{"compound": "InGaZnO4 in a low-density amorphous state at 4.75 g/cm³", "system": "Zn atom (bonded to 4 O; 3.39 Å from the defect) at interstitial H (charge +1; as a hydroxyl; nearest metals Zn at 2.4 Å, Zn at 2.4 Å, Ga at 2.7 Å, In at 2.9 Å and Zn at 3.4 Å)", "method": "r²SCAN", "remark": "not checked against measurements; a learned potential made the glass; without the cell's charged background, about 0.2 eV higher per unit of positive charge; with the core hole its sign may differ", "initial-state Zn 1s binding energy relative to the average for zinc in the defect-free film [eV]": 0.51, "Zn 1s BE shift (initial state only, same atom, defective minus pristine) [eV]": 0.07}
{"compound": "amorphous In-Ga-Zn oxide (In:Ga:Zn = 1:3:6)", "system": "Zn atom (bonded to 4 O; 3.71 Å from the defect) at interstitial H (charge -1; as H on metal; nearest metals Ga at 1.6 Å, Zn at 2.1 Å, In at 2.7 Å, Zn at 3.2 Å and Ga at 3.3 Å)", "method": "r²SCAN", "remark": "not checked against measurements; a learned potential made the glass; usually not the lowest form at this charge; includes a lasting rearrangement of the glass; without the cell's charged background, about 0.2 eV higher per unit of positive charge; with the core hole its sign may differ", "initial-state Zn 1s binding energy relative to the average for zinc in the defect-free film [eV]": -0.23, "Zn 1s BE shift (initial state only, same atom, defective minus pristine) [eV]": -0.03}
{"compound": "amorphous phase of In-Ga-Zn-O with 1:3:2 cation stoichiometry", "system": "Zn atom (bonded to 4 O; 3.25 Å from the defect) at interstitial H (charge -1; as a hydroxyl; nearest metals Ga at 2.3 Å, Zn at 2.6 Å, Ga at 2.7 Å, Zn at 2.9 Å and Zn at 3.3 Å)", "method": "r²SCAN", "remark": "not checked against measurements; a learned potential made the glass; metals trap two of the electrons, and in HSE06 such forms are almost never as stable as charge +1; without the cell's charged background, about 0.2 eV higher per unit of positive charge; with the core hole its sign may differ", "initial-state Zn 1s binding energy relative to the average for zinc in the defect-free film [eV]": 0.16, "Zn 1s BE shift (initial state only, same atom, defective minus pristine) [eV]": -0.07}
{"compound": "amorphous phase of In-Ga-Zn-O with 5:1:6 cation stoichiometry", "system": "Zn atom (bonded to 4 O; 3.70 Å from the defect) at an O vacancy holding one H (charge +1; as H on metal; the missing O was bonded to 4 In; nearest metals In at 1.9 Å, In at 2.3 Å, In at 2.3 Å, In at 2.4 Å and In at 3.8 Å)", "method": "r²SCAN", "remark": "not checked against measurements; a learned potential made the glass; without the cell's charged background, about 0.2 eV higher per unit of positive charge; with the core hole its sign may differ", "initial-state Zn 1s binding energy relative to the average for zinc in the defect-free film [eV]": 0.20, "Zn 1s BE shift (initial state only, same atom, defective minus pristine) [eV]": 0.06}
{"compound": "amorphous phase of In-Ga-Zn-O with 2:2:1 cation stoichiometry", "system": "Zn atom (bonded to 4 O; 2.39 Å from the defect) at interstitial H (charge -1; as a hydroxyl; nearest metals Zn at 2.4 Å, Zn at 2.5 Å, In at 2.8 Å, In at 2.9 Å and In at 2.9 Å)", "method": "r²SCAN", "remark": "not checked against measurements; a learned potential made the glass; metals trap two of the electrons, and in HSE06 such forms are almost never as stable as charge +1; includes a lasting rearrangement of the glass; without the cell's charged background, about 0.2 eV higher per unit of positive charge; with the core hole its sign may differ", "initial-state Zn 1s binding energy relative to the average for zinc in the defect-free film [eV]": -0.03, "Zn 1s BE shift (initial state only, same atom, defective minus pristine) [eV]": 0.07}
{"compound": "amorphous Ga-Zn oxide (Ga:Zn = 1:5)", "system": "Zn atom (neighbours O at 1.90, 1.96, 2.01 and 2.10 Å; nearest metal Ga at 2.95 Å; 2.63 Å from the defect) at interstitial H (charge +1; as a hydroxyl; nearest metals Zn at 2.4 Å, Zn at 2.6 Å, Zn at 2.6 Å, Zn at 3.0 Å and Ga at 3.0 Å)", "method": "r²SCAN", "remark": "not checked against measurements; a learned potential made the glass; without the cell's charged background, about 0.2 eV higher per unit of positive charge; with the core hole its sign may differ", "initial-state Zn 1s binding energy relative to the average for zinc in the defect-free film [eV]": -0.06, "Zn 1s BE shift (initial state only, same atom, defective minus pristine) [eV]": 0.60}
{"compound": "a-InZnO (In:Zn = 1:3)", "system": "Zn atom (bonded to 3 O; to 4 O without the defect; 1.81 Å from the defect) at an O vacancy (charge 0; the missing O was bonded to 1 In and 3 Zn; nearest metals Zn at 1.8 Å, Zn at 1.8 Å, Zn at 1.8 Å, In at 2.2 Å and Zn at 3.1 Å)", "method": "r²SCAN", "remark": "not checked against measurements; a learned potential made the glass; includes a lasting rearrangement of the glass; with the core hole its sign may differ", "initial-state Zn 1s binding energy relative to the average for zinc in the defect-free film [eV]": 0.86, "Zn 1s BE shift (initial state only, same atom, defective minus pristine) [eV]": 0.77}
{"compound": "a-GaZnO (Ga:Zn = 2:1)", "system": "Zn atom (bonded to 4 O; 3.94 Å from the defect) at an O vacancy (charge 0; the missing O was bonded to 2 Ga and 2 Zn; nearest metals Ga at 1.4 Å, Ga at 1.6 Å, Zn at 2.1 Å, Zn at 2.6 Å and Ga at 3.4 Å)", "method": "r²SCAN", "remark": "not checked against measurements; a learned potential made the glass; with the core hole its sign may differ", "initial-state Zn 1s binding energy relative to the average for zinc in the defect-free film [eV]": -0.27, "Zn 1s BE shift (initial state only, same atom, defective minus pristine) [eV]": -0.03}
{"compound": "amorphous Ga-Zn oxide (Ga:Zn = 1:2)", "system": "Zn atom (neighbours O at 1.94, 1.99 and 2.01 Å; H at 1.69 Å; nearest metal Zn at 2.59 Å; 1.69 Å from the defect) at interstitial H (charge -1; as H on metal; nearest metals Zn at 1.7 Å, Zn at 1.7 Å, Zn at 2.6 Å, Ga at 2.6 Å and Zn at 3.4 Å)", "method": "r²SCAN", "remark": "not checked against measurements; a learned potential made the glass; usually not the lowest form at this charge; without the cell's charged background, about 0.2 eV higher per unit of positive charge; with the core hole its sign may differ", "initial-state Zn 1s binding energy relative to the average for zinc in the defect-free film [eV]": -0.04, "Zn 1s BE shift (initial state only, same atom, defective minus pristine) [eV]": -0.08}
{"compound": "amorphous phase of In-Ga-Zn-O with 3:1:2 cation stoichiometry", "system": "Zn atom (bonded to 4 O; 2.32 Å from the defect) at interstitial H (charge +1; as a hydroxyl; nearest metals Zn at 2.3 Å, Zn at 2.4 Å, In at 2.6 Å, In at 2.6 Å and In at 2.8 Å)", "method": "r²SCAN", "remark": "not checked against measurements; a learned potential made the glass; without the cell's charged background, about 0.2 eV higher per unit of positive charge; with the core hole its sign may differ", "initial-state Zn 1s binding energy relative to the average for zinc in the defect-free film [eV]": 0.33, "Zn 1s BE shift (initial state only, same atom, defective minus pristine) [eV]": 0.30}
{"compound": "amorphous phase of In-Ga-Zn-O with 2:1:1 cation stoichiometry", "system": "Zn atom (bonded to 4 O; 3.01 Å from the defect) at an O vacancy holding one H (charge +1; as H on metal; the missing O was bonded to 1 Ga and 2 Zn; nearest metals Ga at 1.9 Å, Zn at 2.0 Å, Zn at 2.8 Å, Zn at 3.0 Å and Zn at 3.3 Å)", "method": "r²SCAN", "remark": "not checked against measurements; a learned potential made the glass; without the cell's charged background, about 0.2 eV higher per unit of positive charge; with the core hole its sign may differ", "initial-state Zn 1s binding energy relative to the average for zinc in the defect-free film [eV]": -0.06, "Zn 1s BE shift (initial state only, same atom, defective minus pristine) [eV]": 0.25}
{"compound": "a-InZnO (In:Zn = 1:1)", "system": "Zn atom (neighbours O at 1.91, 1.94, 2.03 and 2.03 Å; nearest metal Zn at 2.94 Å; 4.0 Å from the defect) at an O vacancy (charge +2; the missing O was bonded to 4 In; nearest metals In at 2.1 Å, In at 2.3 Å, In at 2.6 Å, In at 2.7 Å and Zn at 3.0 Å)", "method": "r²SCAN", "remark": "not checked against measurements; a learned potential made the glass; includes a lasting rearrangement of the glass; without the cell's charged background, about 0.2 eV higher per unit of positive charge; with the core hole its sign may differ", "initial-state Zn 1s binding energy relative to the average for zinc in the defect-free film [eV]": 0.01, "Zn 1s BE shift (initial state only, same atom, defective minus pristine) [eV]": 0.53}
{"compound": "amorphous In-Ga-Zn oxide (In:Ga:Zn = 1:1:4)", "system": "Zn atom (bonded to 4 O; 2.81 Å from the defect) at an O vacancy holding one H (charge -1; as H on metal; the missing O was bonded to 4 Zn; nearest metals Zn at 1.9 Å, Zn at 2.1 Å, Zn at 2.1 Å, Zn at 2.8 Å and Zn at 3.0 Å)", "method": "r²SCAN", "remark": "not checked against measurements; a learned potential made the glass; it may ionize in a larger cell; metals trap two of the electrons, and in HSE06 such forms are almost never as stable as charge +1; without the cell's charged background, about 0.2 eV higher per unit of positive charge; with the core hole its sign may differ", "initial-state Zn 1s binding energy relative to the average for zinc in the defect-free film [eV]": 0.41, "Zn 1s BE shift (initial state only, same atom, defective minus pristine) [eV]": 0.11}
{"compound": "amorphous In-Zn oxide (In:Zn = 1:5)", "system": "Zn atom (bonded to 4 O; 3.45 Å from the defect) at interstitial H (charge +1; as a hydroxyl; nearest metals Zn at 2.5 Å, Zn at 2.5 Å, Zn at 2.6 Å, Zn at 2.7 Å and Zn at 2.8 Å)", "method": "r²SCAN", "remark": "not checked against measurements; a learned potential made the glass; includes a lasting rearrangement of the glass; without the cell's charged background, about 0.2 eV higher per unit of positive charge; with the core hole its sign may differ", "initial-state Zn 1s binding energy relative to the average for zinc in the defect-free film [eV]": -0.03, "Zn 1s BE shift (initial state only, same atom, defective minus pristine) [eV]": -0.07}
{"compound": "amorphous phase of In-Ga-Zn-O with 3:1:1 cation stoichiometry", "system": "Zn atom (bonded to 4 O; 3.91 Å from the defect) at an O vacancy (charge 0; the missing O was bonded to 2 In and 1 Zn; nearest metals In at 2.0 Å, Zn at 2.1 Å, In at 2.6 Å, In at 2.7 Å and Ga at 3.4 Å)", "method": "r²SCAN", "remark": "not checked against measurements; a learned potential made the glass; it may ionize in a larger cell; with the core hole its sign may differ", "initial-state Zn 1s binding energy relative to the average for zinc in the defect-free film [eV]": 0.25, "Zn 1s BE shift (initial state only, same atom, defective minus pristine) [eV]": -0.02}
{"compound": "amorphous In-Ga-Zn oxide (In:Ga:Zn = 5:1:3)", "system": "Zn atom (bonded to 4 O; 3.51 Å from the defect) at an O vacancy holding one H (charge -1; as H on metal; the missing O was bonded to 2 In, 1 Ga and 1 Zn; nearest metals In at 1.8 Å, In at 1.9 Å, In at 2.7 Å, In at 3.3 Å and Ga at 3.6 Å)", "method": "r²SCAN", "remark": "not checked against measurements; a learned potential made the glass; it may ionize in a larger cell; metals trap two of the electrons, and in HSE06 such forms are almost never as stable as charge +1; without the cell's charged background, about 0.2 eV higher per unit of positive charge; with the core hole its sign may differ", "initial-state Zn 1s binding energy relative to the average for zinc in the defect-free film [eV]": 0.14, "Zn 1s BE shift (initial state only, same atom, defective minus pristine) [eV]": 0.05}